With r²SCAN, we obtain for trigonal Li₂ZrN₂ (lithium zirconium nitride) (P-3m1) (element: Li) a binding energy of the most weakly bound Li atom of 2.56 eV, an extraction voltage of the most weakly bound Li atom of 2.56 V, an effective volume of the most weakly bound Li atom of 0.8 Å³ and a change in total magnetization of the cell upon extraction of one lithium atom of 0.84 μ_B.